HSE06 gives cobalt(II) chromate (Cmcm, orthorhombic) a net magnetization of 0.2 μB per atom.
PBEsol predicts that a slab model of the (010) surface of Ru2CuAl3 (about 12 Å thick ({110} on the underlying cubic axes)) has a cell parameter a of 3.043 Å, a cell length b of 4.120 Å, an average nearest-neighbor distance ⟨dNN⟩ of 2.520 Å and a z_max − z_min of the atomic positions of 10.79 Å.
r2SCAN predicts that As replacing Ti in C11b Ti2Pd (1 in 18) has a substitution energy of -0.4 eV.
r2SCAN+rVV10 predicts that a sheet of HfS2 (R-3m) (2 layers) has a directionally averaged hole effective mass (harmonic mean) of 0.269 mₑ.
PBEsol predicts that Mn replacing Zn in ordered Mg0.25Cd0.25Zn0.5O (Amm2, orthorhombic) (1 in 8) has a calculated width of the largest electronic gap close to EF of 0.335 eV and a calculated occupied-unoccupied gap of 0.000 eV.
GW (G0W0@PBE) predicts that Sb replacing As (site 2 of 5) in BeAs2 (C2/c, monoclinic) (1 in 16) has a calculated width of the largest electronic gap close to EF of 0.863 eV and a calculated occupied-unoccupied gap of 0.863 eV.
PBEsol gives a neutral Mo vacancy defect in MnMoP2 (P63/mmc, hexagonal) (32-atom cell) an avg. 1NN radial relaxation around the defect (+ outward, − inward) of -0.097 Å and a maximum host-atom displacement of 0.221 Å.
HSE06 gives Al replacing Fe in iron(III) oxide (R-3c, rhombohedral) (1 in 16) a total magnetic moment per cell of 43 Bohr magnetons and a largest atomic spin magnetic moment of 4.140 Bohr magnetons.
r2SCAN+D3(BJ) predicts that Cd2Sn4Zn2O7N (P1, triclinic) (far pair) (remark: doubtful: the reference from which the result counts may be unsound) has a pair binding energy (negative = bound) of 0.015 eV.
PBEsol predicts that the TiTaMo4 (100) surface (Cmmm, orthorhombic) (8.9 Å film) (remark: doubtful) has an average DOS within approximately ±0.2 eV of the Fermi level of 0.837 states/eV per atom.
HSE06 gives the PdAu3Sn6 (11-20) surface (P3m1, trigonal) (9.0 Å film) a vacuum work function of 4.5 eV.
HSE06 gives P replacing O (4-fold site) in lanthanum orthoantimonate (C2/c, monoclinic) (1 in 16) (remark: doubtful) a calculated width of the largest electronic gap close to EF of 1.382 eV.
r2SCAN predicts that neutral Bi on the Sc site (next to 2 Bi, 1 Se and 3 Te) in Sc4BiTe2Se (P2/m, monoclinic) (32-atom cell) has an avg. 1NN radial relaxation around the defect (+ outward, − inward) of 0.194 Å and a maximum host-atom displacement of 0.901 Å.
HISS predicts that PdNiCu2 (R-3m, rhombohedral) has an average DOS within approximately ±0.2 eV of the Fermi level of 0.208 states/eV per atom, a spin polarisation in the vicinity of the Fermi level of 6.52 % and a largest atomic spin magnetic moment of 1.187 Bohr magnetons.
PBEsol predicts that CoAuIn (P3m1, trigonal) has a ΔHf of 0.1 eV atom⁻¹.
HSE06 gives Sn replacing Zn in stannite Cu2ZnSiTe4 (I-42m, tetragonal) (1 in 4) (remark: doubtful) a total magnetic moment per cell of 0.000 Bohr magnetons.
GLLB-SC predicts that CdPbHg2Zn2S6 (P1) has a me* of 0.47 mₑ.
r2SCAN gives the (010) surface of Sr3In4Ge2 (C2/m) (9.2 Å film) an average DOS within approximately ±0.2 eV of the Fermi level of 0.429 states/eV per atom.
r2SCAN gives Au8Ag3Ga2 (Cmmm, orthorhombic) a cell volume per atom of 19 A^3/atom.
MS1 gives a sheet of GeSSe (Pmm2) (2 layers) (remark: doubtful) an electron affinity of 3.9 eV.
PET-OMat-S (machine-learned potential) gives the (11-20) surface of SrCuBi (R3m) (4.6 Å film) a surface energy of 0.4 J/m2.
r2SCAN+D3(BJ)-ATM+SOC predicts that the ordered Cd0.2Zn0.8Se0.4Te0.6 (010) surface (Cm, monoclinic) (6.3 Å film) (remark: doubtful: it includes the strain energy of another functional's geometry) has a surface energy of 0.5 J/m2.
rev-vdW-DF2 predicts that the (10-10) surface of HfTiSi (P-62m) (6.0 Å film) has an average DOS within approximately ±0.2 eV of the Fermi level of 1.429 states/eV per atom.
GAM predicts that AuAl8 (I4/mmm) has an average DOS within approximately ±0.2 eV of the Fermi level of 0.325 states/eV per atom.
PBEsol gives the thallium(I) triiodide (001) surface (Pnma, orthorhombic) (9.6 Å film) a surface energy of 0.1 J/m2.
HSE06 predicts that a 2D form of PdTeO3 (P21/m, monoclinic) (1 layer) has a me* of 1.23 mₑ.
optB88-vdW gives a neutral S vacancy (site 2 of 4) in Hf2TaS4Se2 (P3m1) (36-atom cell, from the pure elements) (remark: doubtful: it includes the strain energy of another functional's geometry) a defect formation energy of 3.3 eV.
HSE06 predicts that a neutral La vacancy defect (next to 7 Ga and 4 La) in La3Ga3Al (P-1, triclinic) (28-atom cell) has an average DOS within approximately ±0.4 eV of the Fermi level of 0.546 states/eV per atom.
HSE06 gives the Hf6GaP2 (10-10) surface (P-62m, hexagonal) (6.2 Å film) (remark: doubtful: it includes the strain energy of another functional's geometry) a surface energy of 2.0 J/m2.
r2SCAN predicts that the Fe2CoNi3 (11-20) surface (P-3m1, trigonal) (7.4 Å film) has an average DOS within approximately ±0.2 eV of the Fermi level of 0.886 states/eV per atom, a spin polarisation in the vicinity of the Fermi level of -67.44 % and a largest atomic spin magnetic moment of 3.250 Bohr magnetons.
GW (G0W0@r2SCAN) predicts that 3C-silicon carbide (F-43m, cubic) has a calculated width of the largest electronic gap close to EF of 2.300 eV and a calculated occupied-unoccupied gap of 2.300 eV. Experiment gives it a band gap of 2.36 eV (3C, 298 K).
PBEsol gives ZrNbO4 (I41md, tetragonal) a calculated VBM–CBM gap of 0.0 eV.